Calculated properties

compound  symmetry  system  method  remark  result
otherwise H-terminated Ge(110)  -  reaction SiH4(g) → SiH3* + H* (dissociative adsorption) at two bonded surface atoms (bare Ge and bare Ge), 1.36 nm² supercell  HSE06-D3(BJ)//r2SCAN+rVV10 with a ωB97M-V cluster correction  not checked against measurements  E_ads before reaction (negative = bound) -0.38 eV; product energy referenced to the separated reactants -1.70 eV
adsorbate-free anatase TiO₂(101)  -  ordered monolayer of the carboxylic acid C13H10O2 (R-COOH → RCOO* + H*, R = biphenyl-4-yl, H* on a surface anion)  rev-vdW-DF2  not checked against measurements; a small difference, which magnifies errors; at one density or more, protons moved, so the layer isn't quite the equation's product  reaction energy ΔE_r per molecule inserted into the monolayer (from 2.58 to 3.45 molecules/nm², negative if downhill) -2.1 eV; reaction energy ΔE_r per molecule inserted into the monolayer (from 3.45 to 5.17 molecules/nm², negative if downhill) -0.6 eV
alpha-quartz germanium oxide  -  As replacing O (As_O)  hybrid DFT (HSE06)  an unsure finite-size correction; a charge may not be stable; the host's gap may be too narrow; not checked against measurements  (4+/5+) level relative to the valence band maximum 1.28 eV; (4+/5+) level's depth below the conduction band minimum 4.58 eV
tetragonal barium titanium oxide  P4mm  Mg replacing Ti (Mg_Ti)  hybrid DFT (HSE06)  the perfect host is probably unstable at 0 K; the host's gap is unsure  (2-/+) level relative to the valence band maximum 0.48 eV; (2-/+) level's depth below the conduction band minimum 2.88 eV
In₃S₄  Fd3̄m  r2SCAN-optimized geometry  HSE06 + Boltzmann transport with a constant mean free path  the same calculation in r2SCAN missed its lab check  apparent carrier concentration from the magnitude of the mean Hall coefficient at 295 K 0.698 ×10²² cm⁻³; Hall mobility at 295 K normalized to a 1 nm mean free path 3.74 cm2/V·s
amorphous In-Ga-Zn-O (In:Ga:Zn = 1:3:2)  -  Ga atom (bonded to 4 O; 3.43 Å from the defect) at an O vacancy (charge +2; the missing O was bonded to 2 Ga and 1 Zn; nearest metals Ga at 2.3 Å, Zn at 2.7 Å, Ga at 3.2 Å, Ga at 3.4 Å and Zn at 3.5 Å)  DFT (r2SCAN)  not checked against measurements; a learned potential made the glass; without the cell's charged background, about 0.2 eV higher per unit of positive charge; with the core hole its sign may differ  initial-state Ga 1s core-level shift (CLS) from the mean Ga binding energy in the defect-free film -0.04 eV; initial-state contribution to the Ga 1s binding energy shift, referenced to the same atom with no defect present 0.05 eV
freestanding HfO₂ membrane with (111) faces and 5 cation layers, derived from the polar oIII polymorph (Pca2_1)  -  P ∥ c, 5 H₂O(ads) per face, 45 Å² cell  r2SCAN+rVV10  not checked against measurements; some molecules are loosely bound and turn easily; sensitive to the arrangement of H; the k-mesh can miss a band edge  χ (bulk CBM, P⁺ surface) 0.15 eV; χ (bulk CBM, P⁻ surface) 3.36 eV
a-InGaZnO₄ cooled at a rate of 270 × 10¹² K/s  -  Ga atom (bonded to 4 O; 3.98 Å from the defect) at an O vacancy (charge +2; the missing O was bonded to 1 In, 1 Ga and 2 Zn; nearest metals In at 2.2 Å, Ga at 2.4 Å, Zn at 2.4 Å, Zn at 2.5 Å and In at 3.6 Å)  HSE06 on r2SCAN geometries  such values missed their lab check; a learned potential made the glass  C_Q (e²qQ/h) of ⁷¹Ga 4.9 MHz
individual Ti adatom on a bare (100)-oriented cubic TaN substrate with structural distortion  -  prior to any reaction with the substrate  r2SCAN+rVV10  this method missed its lab check; the slab's magnetism may be an artefact; a soft, vacancy-free slab, unlike the real crystal  energy gain on adsorption of an isolated atom, E(slab) + E(free atom) − E(adatom/slab) 3.45 eV
C54-titanium disilicide  -  Al replacing Ti (Al_Ti)  RPBE  not checked against measurements  Ω_rel 1.5 Å^3; slope of the defect formation energy versus biaxial strain in the (001) plane (tensile positive) 5 meV/%; formation energy change per unit tensile strain under [100] uniaxial stress 20 meV/%
the gas-phase dissociative ionization e⁻ + Sn(SH)3 → Sn(SH)2⁺ + SH + 2 e⁻  -  -  ωB97M-V//ωB97X-D3(BJ)  not checked against measurements  0 K thermochemical threshold energy 10.06 eV
wurtzite AlN with Y on 4.17% of the cation sites  -  stress-free, one quasi-random Al46Y2N48 cell, single domain  DFT (LDA)  not checked against measurements  e33 1.74 C m⁻²; e31 -0.69 C m⁻²; e15 -0.39 C m⁻²; substrate-clamped piezoelectric coefficient (e31,f) -1.29 C m⁻²
w-Al₀.₇₅Sc₀.₂₅N with Mg at 12.5% of the metal sites and charge-balancing vacancies at 4.17% of the N sites  -  zero pressure, one Al₃₀Sc₁₂Mg₆N₄₆ SQS  DFT-PBEsol  the same calculation in r2SCAN+rVV10 missed its lab check  ε_∞,⊥ 5.41; ε_∞ parallel to c 5.79
a-Si:H with 10 at.% H (H₁₂Si₁₀₈ model)  -  reaction Si-Si + NH3 → Si-NH2 + H-Si of one molecule with one Si-Si bond, for one 2.37 Å bond taken as typical, between an attacked Si with 4 Si nearest neighbours and a leaving Si with 4, at 90°, 96° and 116° to the bond  PBE0-D3(BJ) on r2SCAN+rVV10 geometries  a learned potential made the glass; the highest of 2 saddles  computed supercell bandgap at the Γ point in the transition state 1.64 eV
yttrium-doped zinc blende GaN, 4.17 at.% on the cation sublattice  -  zero pressure, one Ga₄₆Y₂N₄₈ SQS  r2SCAN+rVV10  not checked against measurements  energy relative to the wurtzite phase 20.3 meV per formula unit
amorphous In-Ga-Zn-O (In:Ga:Zn = 2:1:1)  -  O atom (bonded to 1 In and 2 Zn; 3.70 Å from the defect) at an O vacancy holding one H (charge +1; as H on metal; the missing O was bonded to 3 In and 1 Zn; nearest metals In at 1.9 Å, In at 2.5 Å, Zn at 2.6 Å, In at 2.7 Å and In at 3.3 Å)  HSE06 on r2SCAN geometries  such values missed their lab check; a learned potential made the glass; includes a lasting rearrangement of the glass  ¹⁷O quadrupolar coupling constant C_Q 4.20 MHz